First-principles data

PBEsol predicts that Pd4Hg3 (space group Immm) has a DOS near E_F (about ±0.4 eV) of 0.370 states/eV per atom, a G_H of 34.58 GPa, an E_VRH of 96.43 GPa, a Γ-point frequency of the computational cell's topmost phonon branch of 185.2 cm-1, a ν_VRH of 0.394 and a longitudinal wave speed c_L in a polycrystal of 3.675 km/s. LDA gives a neutral B interstitial in ZrCuAl (space group P-6m2) (36-atom cell) a DOS near E_F (about ±0.4 eV) of 0.573 states/eV per atom. HSE06 predicts that Au substituting for Rh in NbRhSi (space group Pnma) (1 in 8) has a DOS near E_F (about ±0.4 eV) of 0.289 states/eV per atom. OFR2 predicts that a Ta-for-Hf substitution (Ta_{Hf}) in HfTiCu₃ intermetallic (space group P4/nmm) (site fraction 1/8) has a DOS near E_F (about ±0.4 eV) of 0.480 states/eV per atom. HSE06 predicts that Co substituting for Cu in CaMg2Cu2 (space group I4/mmm) (1 in 10) has a DOS near E_F (about ±0.4 eV) of 0.392 states/eV per atom. rSCAN predicts that AlB2-type HfB₂ (space group P6/mmm) has a DOS near E_F (about ±0.4 eV) of 0.093 states/eV per atom. r²SCAN predicts that a neutral C interstitial defect (Cᵢ) in TiCo₂Al₅ intermetallic (space group I4/mmm) (simulation box of 32 atoms) has a DOS near E_F (about ±0.4 eV) of 0.378 states/eV per atom. BEEF-vdW predicts that a neutral vacant Ni site (Va_{Ni}) in magnesium nickel silicide (MgNiSi) (space group I4/mmm) (simulation box of 30 atoms) has a DOS near E_F (about ±0.4 eV) of 0.443 states/eV per atom. PBEsol gives an As-for-Nb substitution (As_{Nb}) in D022 NbAl₃ (space group I4/mmm) (20% As substitution) a DOS near E_F (about ±0.4 eV) of 0.266 states/eV per atom. r²SCAN predicts that lithium titanium cobalt silicide (LiTi₃Co₈Si₄) (space group Pm3̄m) (remark: doubtful) has a DOS near E_F (about ±0.4 eV) of 0.313 states/eV per atom. vdW-DF predicts that IrZnGa₄ intermetallic (space group I4/mcm) has a DOS near E_F (about ±0.4 eV) of 0.422 states/eV per atom. r²SCAN+rVV10 predicts that an O-for-N substitution (O_{N}) (site 2 of 2) in Ta₂WCN₂ (space group P1) (site fraction 1/12) has a DOS near E_F (about ±0.4 eV) of 0.187 states/eV per atom. LDA+SOC gives rock-salt LuBi (space group Fm3̄m) a DOS near E_F (about ±0.4 eV) of 0.202 states/eV per atom. MS-PBEl predicts that HfPt₉Zn₂ intermetallic (space group P4/mmm) has a DOS near E_F (about ±0.4 eV) of 0.643 states/eV per atom. LDA predicts that ordered ScP₀.₅As₀.₅ (space group P6₃/mmc) has a DOS near E_F (about ±0.4 eV) of 0.197 states/eV per atom. SOGGA gives a neutral vacant Ir site (Va_{Ir}) (next to 5 Al, 4 Cu, 2 Ir and 1 Mo) in MoIr₄Cu₃Al₄ intermetallic (space group C2) (simulation box of 36 atoms) a DOS near E_F (about ±0.4 eV) of 0.517 states/eV per atom. LDA gives TiTa2Ge6 (space group C222) a DOS near E_F (about ±0.4 eV) of 0.311 states/eV per atom. MS0 gives titanium carbide (Ti₃C) (space group Immm) a DOS near E_F (about ±0.4 eV) of 0.835 states/eV per atom. HSE06 predicts that a neutral vacant B site (Va_{B}) (site 2 of 3) in uranium ruthenium boride (URuB₄) (space group Cmmm) (simulation box of 24 atoms) has a DOS near E_F (about ±0.4 eV) of 0.237 states/eV per atom, a spin polarization near E_F of 8.68 %, a net μ_spin per cell of 7.345 μ_B and a highest spin magnetic moment among all atomic sites of 1.618 μ_B. r²SCAN+D3(BJ) gives Pt₅PdGe₂Si (space group Cm) a DOS near E_F (about ±0.4 eV) of 0.203 states/eV per atom. r²SCAN+D3(BJ)-ATM gives A15 Nb3Si (space group Pm-3n) a DOS near E_F (about ±0.4 eV) of 1.021 states/eV per atom. r²SCAN+SOC predicts that Sr₃Au₂ intermetallic (space group R3̄) has a DOS near E_F (about ±0.4 eV) of 0.647 states/eV per atom. OFR2 predicts that a Sb-for-Pt substitution (Sb_{Pt}) in α-Pt₂Si (12.5% Sb substitution) has a DOS near E_F (about ±0.4 eV) of 0.404 states/eV per atom. optB86b-vdW predicts that CoAu₃Al₆ intermetallic (space group P3m1) has a DOS near E_F (about ±0.4 eV) of 0.253 states/eV per atom.